Simulation summary

* bare W(110) versus amorphous Si3N4 with 4.3 NH2 and 4.3 NH per nm², initial uptake of HfCl4 after the inhibitor acetic acid (100 Pa; a full layer wherever it stays), precursor at 10 Pa: transition-state theory on optB88-vdW//r²SCAN+rVV10 (no better than guessing on published processes) (remark: r2SCAN+rVV10 missed its lab check on sticking probabilities; first steps on ideal surfaces, not a film's selectivity; one patch of a glass that a learned potential made; the limits are for a further step that takes 1 s or no time; the slab has a lower form; this approach missed its lab check on selectivity; uptake on Si3N4 may be too high; uptake on W(110) is rough) lower limit of log10 of the uptake-rate ratio W(110)/Si3N4 at 150 °C -23.3, lower limit of log10 of the uptake-rate ratio W(110)/Si3N4 at 250 °C -22.2, lower limit of log10 of the uptake-rate ratio W(110)/Si3N4 at 350 °C -21.5, maximum log10 ratio of uptake rates, W(110) over Si3N4, at 150 °C (upper bound) -16.0, maximum log10 ratio of uptake rates, W(110) over Si3N4, at 250 °C (upper bound) -6.1, maximum log10 ratio of uptake rates, W(110) over Si3N4, at 350 °C (upper bound) -5.2